With r²SCAN, we obtain for the 14 O atoms (those within 4 Å of the defect) at an O vacancy holding two H (charge 0; as two H on metals; the missing O was bonded to 1 In, 1 Ga and 2 Zn; nearest metals Ga at 1.8 Å, Zn at 2.0 Å, In at 2.2 Å, Zn at 2.3 Å and In at 3.6 Å) in a-InGaZnO₄ (cooling rate 270 K/ps) (remark: not checked against measurements; a learned potential made the glass) an average initial-state O 1s BE shift vs. the same atoms in the defect-free cell of 0.03 eV.